First-principles data

GGA-PBEsol predicts that a single Mg adatom at a close-packed step of V(110) (remark: the same calculation in r2SCAN+rVV10 missed its lab check on metal adatoms) has an adsorption energy at the base of the step, with respect to an isolated atom (negative means binding) of -2.522 eV. GGA-PBEsol gives a lone Hf adatom at an A-type step edge on the Hf(0001) surface (remark: the same calculation in r2SCAN+rVV10 missed its lab check on metal adatoms) an adsorption energy at the base of the step, with respect to an isolated atom (negative means binding) of -6.525 eV.